B3LYP-D4/C-PCM with no outer waters run on aqueous [AsO2(C2O4)(OH)]²⁻, distorted tetrahedral, singlet, ligand bound by 1 carboxyl O; ligand, in any protonation state: oxalate finished: bond length from As to the ligand's carboxyl O = 1.873 Å, bond length from As to oxo = 1.650 Å, bond length from As to hydroxide = 1.769 Å